{"formula": "isolated neutral Ca–Ru atom pair", "case": "lowest-lying state found, central collision (b = 0), energy in the centre-of-mass frame", "xc": "scalar-relativistic Hartree-Fock", "remark": "not checked against measurements", "classical turning point at 3 eV [Å]": 1.996, "classical turning point at 10 eV [Å]": 1.587, "classical turning point at 30 eV [Å]": 1.309, "classical turning point at 100 eV [Å]": 1.031, "classical turning point at 300 eV [Å]": 0.807, "classical turning point at 1000 eV [Å]": 0.578}
{"formula": "reaction Cu(CH3C(O)CHC(CH2)O)(acac)* → Cu(acac)* + CH3C(O)CHC(CH2)O* on Al-terminated θ-CuAl2(001)", "case": "acac: acetylacetonate", "xc": "r2SCAN+rVV10//rev-vdW-DF2", "remark": "this method puts whole depositions too far uphill; the surface itself rearranges; a bond is so stretched that an adsorbate may be little more than its pieces", "ΔE_rxn (species adsorbed separately) [eV]": -1.03}
{"formula": "(111)-oriented TiN with O on every N site of the next growth layer and H attached to one of every three such O atoms", "case": "C atom (bonded to 3 H and O; one of 4 alike) of intact adsorbed Hf(OMe)4, areal coverage of 1.08 per square nanometer", "xc": "r2SCAN ΔSCF on r2SCAN+rVV10 geometries", "remark": "not checked against measurements; an idealized termination; the hole is probably overscreened in this small cell", "core-level C 1s binding-energy shift (relative to C bonded to 3 H and O in gaseous Hf(OMe)4, after adding the adsorbate-free surface's work function) [eV]": -0.85, "final-state (screening) part of the C 1s shift (relative to C bonded to 3 H and O in gaseous Hf(OMe)4, after adding the adsorbate-free surface's work function) [eV]": -1.20}
{"formula": "N_O in amorphous In-Ga-Zn-O (In:Ga:Zn = 2:1:2)", "case": "O site with Zn–O = 1.97 Å and In–O = 2.04, 2.09 Å before defect formation", "xc": "HSE06 hybrid DFT", "remark": "a learned potential made the glass; not checked against measurements, and a related check on crystals missed; a single hole may be bound too weakly; one site in one model", "effective electron correlation energy (U) [eV]": 0.74}
{"formula": "tetragonal P42/nmc phase of Hf0.5Zr0.5O2 with Y (12.5% of cation sites) and Ti (6.25% of cation sites), charge-balanced by vacancies on 3.12% of the O sublattice", "case": "σ = 0, single SQS configuration, Hf13Zr13Y4Ti2O62", "xc": "DFT-LDA", "remark": "not checked against measurements", "⟨ε∞⟩": 5.28}
{"formula": "bare Ru(0001) versus methylated amorphous SiO2 (a model of SiOCH), with 2.8 Si-CH3 and 1.4 OH per nm²", "case": "initial uptake of bis(ethylcyclopentadienyl)ruthenium after the inhibitor butanal (100 Pa; a full layer wherever it stays), precursor partial pressure 10 Pa", "xc": "transition-state theory on optB88-vdW//r2SCAN+rVV10 (no better than guessing on published processes)", "remark": "r2SCAN+rVV10 missed its lab check on sticking probabilities; first steps on ideal surfaces, not a film's selectivity; one patch of a glass that a learned potential made; the limits are for a further step that takes 1 s or no time; the slab may have a lower form; this approach missed its lab check on selectivity; uptake on Ru(0001) is rough; uptake on SiOCH may be too high", "lower limit of log10 of the uptake-rate ratio Ru(0001)/SiOCH at 150 °C": 3.4, "upper bound for the uptake rate on Ru(0001) relative to that on SiOCH, as log10, at 150 °C": 7.1}
{"formula": "a-InGaZnO (In:Ga:Zn = 1:1:2)", "case": "11 O atoms (those within 4 Å of the defect) at interstitial H (charge -1; as H on metal; nearest metals Zn at 1.7 Å, In at 1.9 Å, Zn at 2.7 Å, Ga at 2.9 Å and Zn at 3.4 Å)", "xc": "r2SCAN meta-GGA", "remark": "not checked against measurements; a learned potential made the glass; usually not the lowest form at this charge; includes a lasting rearrangement of the glass; without the cell's charged background, about 0.2 eV higher per unit of positive charge", "site-averaged initial-state O 1s CLBE shift relative to the same sites without the defect [eV]": -0.02}
{"formula": "the reaction cyclo[C(CH2CH3)(SiH2)CHCHCHCH]* → cyclo[C(CH2CH3)(SiH)CHCHCHCH]* + H* on Si-terminated IrSi(011) (axes b < a < c)", "xc": "optB88-vdW//rev-vdW-DF2", "remark": "the same calculation in rev-vdW-DF2 missed its lab check; the saddle has no imaginary mode on a rigid slab", "activation energy from the adsorbed reactant [eV]": 0.08}
{"formula": "a-In-Sn-O (In:Sn = 9:1) containing an H_i defect", "case": "model 5 (153 atoms/cell)", "xc": "r2SCAN meta-GGA", "remark": "a learned potential made the glass; not checked against measurements; the RPA puts such levels lower in energy; the trap may ionise in a larger cell", "Ec − E(+1/-1), lowest-energy site for each charge state [eV]": -1.37}
{"formula": "amorphous In-Ga-Zn oxide (In:Ga:Zn = 1:3:2)", "case": "H atom (neighbours Zn at 1.62 Å (which has 3 O), In at 2.17 Å (4 O); nearest O at 2.25 and 2.39 Å) at interstitial H (charge 0; as H on metal; nearest metals Zn at 1.6 Å, In at 2.2 Å, Ga at 2.5 Å, Ga at 3.1 Å and Ga at 3.2 Å)", "xc": "LAK on r2SCAN geometries", "remark": "a learned potential made the glass; the structure isn't a minimum in HSE06; this form is never the stable one in HSE06", "atomic s spin population ρs in the PAW sphere [electrons]": 0.061}
{"formula": "bare Co(0001)", "case": "surface Co atom (bonded to H and 9 Co; level with the adsorbate-free surface's top heavy atom; one of 2 alike) beside reacted PH3 (split into PH2 (on Co) and H (on Co)), coverage 1.19 per nm²", "xc": "RPBE ΔSCF on r2SCAN+rVV10 geometries", "remark": "its lab check passed, but had no case like this; other products may be lower; about the mean of a spin-split line", "XPS chemical shift of Co 2p3/2 from the substrate component [eV]": -0.13}
{"formula": "quartz (SiO2)", "sg": "P3221", "case": "substitutional B impurity at the Si site complexed with a substitutional Mg impurity at the Si site, charge 0, spin 1/2, about C1 symmetry, nucleus: O with 1 O at 1.33 Å and 1 Si at 1.72 Å, 1.33 Å from the atom with the most spin", "xc": "HSE06 hybrid DFT", "PAW-sphere p spin population of the atom [electrons]": 0.268}
{"formula": "bare W(110)", "case": "reaction Mo(NtBu)2(NMe2)2 → Mo(NtBu)2(NMe2)* + NMe2* (Mo(NtBu)2(NMe2)2 = bis(tert-butylimido)bis(dimethylamido)molybdenum) at a full inhibitor layer of butanal (bound by butanal → C4H7O* + ½ H2; 4.0 per nm²), less one molecule per cell,, 1.48 nm² cell", "xc": "r2SCAN+rVV10", "remark": "not checked against measurements; the inhibitors move aside, over an unknown barrier", "energy of the transition state with respect to the separated reactants [eV]": 0.77, "barrier height measured from the adsorbed state [eV]": 1.87, "inhibitor-induced shift in transition-state energy (inhibited minus uninhibited surface, each at its best site) [eV]": 6.21, "reaction energy to the adsorbed products, relative to the separated reactants [eV]": -0.65}
{"formula": "isolated neutral Sb–Os atom pair", "case": "lowest electronic state found, relative to the separated-atom limit", "xc": "scalar-relativistic MP2", "remark": "not checked against measurements; lacks spin-orbit coupling, which matters here", "energy relative to the separated atoms at R = 1.8 Å [eV]": 5.320, "energy relative to the separated atoms at R = 2 Å [eV]": -0.758, "energy relative to the separated atoms at R = 2.2 Å [eV]": -2.682}
{"formula": "gas-phase dissociative electron attachment e⁻ + GeMe3Br → GeMe3 + Br⁻", "xc": "ωB97M-V//ωB97X-D3(BJ)", "remark": "not checked against measurements", "thermochemical reaction threshold ΔE(0 K) [eV]": 0.59}
{"formula": "Ag on the Si site at the Σ11 (113)[1-10] symmetric tilt grain boundary in fluorite CoSi2", "case": "on the Si site under the strongest compression, 1 solute/0.94 nm²", "xc": "r2SCAN meta-GGA", "remark": "not checked against measurements", "ΔE_seg from a substitutional site in bulk CoSi2 (negative = attractive) [eV]": -0.82}
{"formula": "vacuum-separated ZrO2 (101) slab containing 5 cation planes and constructed from the tetragonal structure (space group P42/nmc)", "case": "orientation given for a 3.6 × 3.6 × 5.2 Å bulk cell, top and bottom each with 1 × (O exchanged for 2 Cl) per 45 Å²", "xc": "one-shot HSE06 on r2SCAN+rVV10 orbitals and geometries", "remark": "not checked against measurements; the k-mesh can miss a band edge", "bulk-referenced electron affinity (average of the two surfaces) [eV]": 3.62}
{"formula": "InGaZnO4 (amorphous)", "case": "reaction Ga-O + H2 → Ga-H + H-O of one molecule with one Ga-O bond, at one 2.11 Å bond picked as typical, with the attacked Ga bonded to 5 O, and the leaving O to 1 Zn, 2 In and 1 Ga at angles of 98°, 110° and 139° to the bond", "xc": "r2SCAN+rVV10", "remark": "barely checked against measurements; a learned potential made the glass; other bonds change too; probably about 0.2 eV too low, to judge by coupled cluster on molecules; the search is unsure in glasses with a metal; reducing the cations instead may be far more favourable", "E(TS) − E(free molecule) − E(empty glass) [eV]": 2.18, "activation barrier ΔE‡ referenced to the molecule's most stable precursor state at the bond [eV]": 1.85}
{"formula": "β-Si3N4(0001) surface terminated with 6.0 NH2 and 6.0 NH per nm²", "case": "band of the Si-N stretch of NH2 bonded to Si (mixed with the motion of the slab's own bonds; 2 modes per cell) at the reacting site before the step N-H* + HfCp(NMe2)3 → N-Hf(C5H5)(NMe2)2* + HNMe2, simulation cell of 1.5 nm²", "xc": "r2SCAN+rVV10", "remark": "such values missed their lab check in r2SCAN+rVV10", "lower end of the band's harmonic frequency range [cm^-1]": 833, "harmonic wave number of the uppermost mode in the band [cm^-1]": 841, "vibrational wavenumber (harmonic, probing field normal to the surface) [cm^-1]": 841, "harmonic vibrational frequency (E ∥ surface) [cm^-1]": 835}
{"formula": "reaction Ru(acac)3* → Ru(CH3C(O)CHC(CH2)O)(acac)2* + H* on Ru(0001) precovered with 0.6 acac per nm²", "case": "1.59 nm² cell, acac: acetylacetonate", "xc": "RPBE//rev-vdW-DF2", "remark": "any barrier to entering the layer is left out", "saddle-point energy with respect to the gaseous reactant [eV]": 1.54}
{"formula": "clean AlN(10-10)", "case": "C atom (in CH3AlCl; bonded to 3 H and Al) of reacted AlMe2Cl (split into CH3AlCl (on Al and N) and CH3 (on Al)), areal coverage of 1.08 per square nanometer", "xc": "r2SCAN on r2SCAN+rVV10 geometries", "remark": "other products may be lower", "atoms-in-molecules (AIM) charge on C in the ground state [e]": -0.75, "C Bader charge (core-hole state, incl. hole charge) [e]": -1.39, "change in adsorbate Bader electron population from the ground state to the core-hole state (overestimates electron transfer)": 0.17}
{"formula": "polar o-Hf0.5Zr0.5O2 with 6.25% of the cations replaced by Sc and 1.56% of the O sites left vacant as compensation", "case": "(111) film, +2% biaxial strain, Hf15Zr15Sc2O63 SQS cell, single domain, axis 1 = long axis, axis 3 ∥ P (fluorite reference)", "xc": "DFT-LDA", "remark": "not checked against measurements", "piezoelectric tensor element e33 [C/m²]": -1.20, "piezoelectric tensor element e31 [C/m²]": -1.47, "piezoelectric tensor element e32 [C/m²]": -1.53, "piezoelectric tensor element e15 [C/m²]": -0.19, "piezoelectric tensor element e24 [C/m²]": 0.83}
{"formula": "gas-phase reaction Ge(OtBu)2 → Ge(OtBu) + OtBu", "xc": "r2SCAN-D4//PBE0-D3(BJ)", "remark": "not checked against measurements", "bond-breaking enthalpy at 298 K [kJ mol⁻¹]": 368.6}
{"formula": "conversion of SiH4* + Br* to SiH3* + HBr* on the Si termination of C49-TiSi2(021) (cell axes a < c < b)", "xc": "rev-vdW-DF2", "remark": "not checked against measurements", "ΔE_rxn (species adsorbed separately) [eV]": 0.60}
{"formula": "SiCl4 adsorbate on a fluorinated α-Al2O3(0001) slab, 15.3 bridging F atoms/nm²", "case": "molecular adsorption, coverage 0.73 nm⁻²", "xc": "r2SCAN+rVV10", "shortest nonbonded Cl···F distance between adsorbate Cl and surface F [Å]": 3.26, "largest change in d(Si–Cl) from the free to the adsorbed molecule [Å]": 0.001}
{"formula": "the gas-phase dissociative electron attachment e⁻ + CHF3 → CHF2 + F⁻", "xc": "r2SCAN-D4//ωB97X-D3(BJ)", "remark": "not checked against measurements", "thermochemical reaction threshold ΔE(0 K) [eV]": 1.99}
{"formula": "single Cl-for-Mo substitution 5.0 Å under the terminating Si plane of tetragonal MoSi2(112)", "case": "Cl displaced from the lattice site after relaxation", "xc": "rev-vdW-DF2", "remark": "this method missed its lab check on pure metals", "formation energy of substitutional Cl on the Mo site relative to HCl(g) − 1/2 H2(g) and Mo(s) [eV]": 6.27}
{"formula": "4H-SiC", "case": "Ti in an interstitial position, 4H polytype, charge +3, spin 1/2, about Cs symmetry, nucleus: Si with 4 C at 1.77 to 2.04 Å and 1 Ti at 2.31 Å, 2.31 Å from the atom with the most spin, mean of 2 alike", "xc": "DD-PBE0 on HSE06 geometries", "atomic spin population (Voronoi partitioning) [electrons]": 0.013}
{"formula": "amorphous Ga-Zn-O with Ga:Zn = 1:5", "case": "Zn atom (neighbours O at 1.92, 2.04, 2.05 and 2.07 Å; nearest metal Zn at 2.84 Å; 3.98 Å from the defect) at an O vacancy (charge +1; the missing O was bonded to 1 Ga and 2 Zn; nearest metals Zn at 1.7 Å, Zn at 1.8 Å, Ga at 2.5 Å, Zn at 2.7 Å and Zn at 2.8 Å)", "xc": "HSE06 on r2SCAN geometries", "remark": "a learned potential made the glass; this form is never the stable one in HSE06", "atomic s spin population ρs in the PAW sphere [electrons]": 0.002, "atomic p spin population (PAW sphere) [electrons]": 0.000, "nd↑ − nd↓ in the atom's PAW sphere [electrons]": 0.001}
{"formula": "Ru self-diffusion along the coincidence interface of Ru(0001) with Ta-terminated WC-type TaN(0001)", "case": "16:13 coincidence cell, rotation angle 13.9°, TaN strained by 2.2% and 2.2%", "xc": "r2SCAN meta-GGA", "remark": "this method missed its lab check; an idealized interface", "vacancy formation energy Ev^f (Ru) [eV]": 1.39, "formation energy E_f of the Ru self-interstitial defect [eV]": 4.46}
{"formula": "the Σ3 (111)[1-10] symmetric tilt grain boundary in diamond-cubic Si", "xc": "GGA-PBEsol", "remark": "not checked against measurements", "excess energy of the grain boundary per unit area [J m⁻²]": 0.006}
{"formula": "rock salt AlN with Zn on 8.33% of the cation sites and Ti on 8.33% of the cation sites", "case": "stress-free, one quasi-random Al40Zn4Ti4N48 cell", "xc": "HSE06 on r2SCAN+rVV10 geometries", "remark": "not checked against measurements", "valence-band maximum relative to that of the wurtzite phase, aligned at the anions [eV]": 0.30, "conduction band minimum relative to that of the wurtzite phase, anion-aligned [eV]": -0.23}